First-principles data

| compound | symmetry | functional | result | expt. |
|---|---|---|---|---|
| Ca$_2$MnCr$_2$VO$_8$ | Pc | r²SCAN+U | density 4.75 g/cm³; energy above competing phases 36 meV/atom | - |
| Ti$_3$C$_2$Bi | P6$_3$/mmc | r2SCAN | density 7.48 g/cm³; energy above competing phases 53 meV/atom; cohesive energy 6.00 eV/atom; states at Fermi level 0.49 per eV per atom | - |
| ordered Ca$_2$Ge$_{0.5}$Si$_{0.5}$ | P4/mmm | r2SCAN | density 2.36 g/cm³; energy above competing phases -1 meV/atom; cohesive energy 3.45 eV/atom | - |
| Pt$_2$Sb$_3$Te | Pc | r²SCAN+rVV10 | density 10.56 g/cm³; energy above competing phases 28 meV/atom; cohesive energy 4.33 eV/atom; states at Fermi level 0.38 per eV per atom | - |
| RhPt2Cu | P4/mmm | r2SCAN | density 16.40 g/cm³; energy above competing phases 22 meV/atom; cohesive energy 5.27 eV/atom; states at Fermi level 0.68 per eV per atom | - |
| SbB$_3$N$_3$F$_3$ | P1 | r²SCAN+rVV10 | density 3.37 g/cm³; energy above competing phases 23 meV/atom; cohesive energy 5.67 eV/atom | - |
| SiSe2 | P-3m1 | r²SCAN+rVV10 | density 4.75 g/cm³; energy above competing phases 109 meV/atom; cohesive energy 3.80 eV/atom | SiSe2 (phase not stated): density = 3.665 g/cm³, cohesive energy = 3.61 eV per atom (heats of formation) |
| α-calcium dihydride | - | r2SCAN | density 1.98 g/cm³; cohesive energy 2.92 eV/atom | density = 1.9 g/cm³ (orthorhombic, calculated from unit cell), cohesive energy = 2.75 eV per atom |
| Li$_{47}$TcO$_{23}$N | Pm | r2SCAN | density 2.34 g/cm³; energy above competing phases 177 meV/atom; cohesive energy 3.83 eV/atom | - |
| CoHPO$_3$·H$_2$O | Pnma | r²SCAN+U+rVV10 | density 3.05 g/cm³; energy above competing phases 29 meV/atom | - |
| Ba$_4$Sb$_2$Te | Pnma | r²SCAN+rVV10 | density 4.92 g/cm³; energy above competing phases 94 meV/atom; cohesive energy 3.92 eV/atom | - |
| HfSnO$_4$ | P2/c | r2SCAN | density 8.27 g/cm³; energy above competing phases 29 meV/atom; cohesive energy 6.30 eV/atom | - |
| MnGa$_3$O$_6$ | P-1 | r2SCAN | density 5.60 g/cm³; energy above competing phases 16 meV/atom; cohesive energy 4.95 eV/atom | - |
| Rb$_2$Si$_4$O$_9$ | P6$_3$/m | r2SCAN | density 3.77 g/cm³; energy above competing phases 6 meV/atom; cohesive energy 5.90 eV/atom | Rb2Si4O9 (amorphous): density = 2.862 g/cm³ |
| Gd$_2$VO$_2$Se$_2$ | R-3m | r2SCAN | density 7.21 g/cm³; energy above competing phases 25 meV/atom; cohesive energy 6.01 eV/atom | - |
| PaTe$_2$ | P-3m1 | r²SCAN+rVV10 | density 7.19 g/cm³ | - |
| alpha-bismuth(III) arsenate | - | r2SCAN | density 7.14 g/cm³; energy above competing phases -135 meV/atom; cohesive energy 4.14 eV/atom | density = 7.14 g/cm³ (monoclinic, 298 K) |
| Sc$_4$Sb$_2$N$_3$ | P-3m1 | r2SCAN | density 5.17 g/cm³; cohesive energy 5.55 eV/atom; states at Fermi level 0.171 per eV per atom | - |
| W2MoGe | P4/nmm | r2SCAN | density 14.38 g/cm³; cohesive energy 6.40 eV/atom; states at Fermi level 0.19 per eV per atom | - |
| ScZr$_3$C$_4$ | I4/mmm | r2SCAN | density 5.86 g/cm³; energy above competing phases 52 meV/atom; cohesive energy 7.29 eV/atom; states at Fermi level 0.28 per eV per atom | - |
| Ba$_3$CoO$_5$ | P4/ncc | r²SCAN+rVV10 | density 6.00 g/cm³; energy above competing phases -19 meV/atom; cohesive energy 5.33 eV/atom | - |
| La$_3$Ga$_{14}$Pb$_2$ | I4/mmm | r2SCAN | density 7.15 g/cm³; cohesive energy 3.43 eV/atom; states at Fermi level 0.27 per eV per atom | - |
| Ag$_3$F$_2$ | Im-3m | r²SCAN+rVV10 | density 7.35 g/cm³; energy above competing phases 310 meV/atom; cohesive energy 2.93 eV/atom; states at Fermi level 0.17 per eV per atom | - |
| Na$_3$Dy$_4$CuPd$_{24}$O$_{32}$ | R3 | r2SCAN | density 8.40 g/cm³; energy above competing phases 22 meV/atom | - |